Mg3MnO4 (Cmmm) (on the lattice of Mg3CuO4) was studied in DFT (r2SCAN), where its magnetization M equals 0.62 μ_B/atom. Within r2SCAN+rVV10, VPtS4 (P-3m1) is found to have a magnetization M of 0.17 μ_B/atom. BaCuCrAs2 (I-4m2) (spins up-up-down) was studied in TM, where its magnetization M equals 0.16 μ_B/atom. Within rMS-RPBEl, Cs4RuO4 (C2/m) is found to have a magnetization M of 0.22 μ_B/atom. TaRe3Se6Te2 (P-6m2) was studied in r2SCAN+D3(BJ), where its magnetization M equals 0.14 μ_B/atom. CsMnC3N3 (Fm-3m) (-1.5% uniaxial strain along [111]) was studied in DFT (PBEsol), where its magnetization M equals 0.12 μ_B/atom. Within BEEF-vdW, FeAu2In (Pmmm) is found to have a magnetization M of 0.00 μ_B/atom. Within hybrid DFT (HSE06), Sr2FeAsO6 (I4/m) (spins ferromagnetic) is found to have a magnetization M of 0.50 μ_B/atom.